{"compound": "bare Ag(111) substrate", "system": "ordered monolayer of the phosphonic acid C6H6F9O3P (R-PO(OH)2 → RPO3H* + ½ H2, R = 1H,1H,2H,2H-perfluorohexyl), 3.47 molecules/nm², 1 per cell", "method": "rev-vdW-DF2", "remark": "this kind of calculation missed its lab check; such tilts were far too large", "polar angle of the tail axis measured from the substrate normal [deg]": 38}
{"compound": "hydroxylated monoclinic HfO2(001), with 7.6 bridging OH per nm², then modified (OH replaced by Cl: 1.9 per nm²)", "system": "recoil ejection of HfCl from the surface, 20.37 eV recoil of HfCl as a whole along the outward surface normal, 5 Hf-O bonds to the surface, Hf 2.25 Å below the highest atom, 1.06 nm² cell, 0 K, single trajectory, departing fragment = kicked atoms plus any ligands still attached, minus any atoms that broke away", "method": "r²SCAN molecular dynamics", "remark": "may be off, as the trajectory didn't conserve energy well", "perpendicular kinetic energy of the ejecting fragment, t = 119.05 fs [eV]": 4.32, "perpendicular kinetic energy of the ejecting fragment, t = 146.44 fs [eV]": 2.93, "perpendicular kinetic energy of the ejecting fragment, t = 177.94 fs [eV]": 2.79, "perpendicular kinetic energy of the ejecting fragment, t = 209.44 fs [eV]": 3.14, "perpendicular kinetic energy of the ejecting fragment, t = 237.94 fs [eV]": 3.24, "perpendicular kinetic energy of the ejecting fragment, t = 267.94 fs [eV]": 2.88}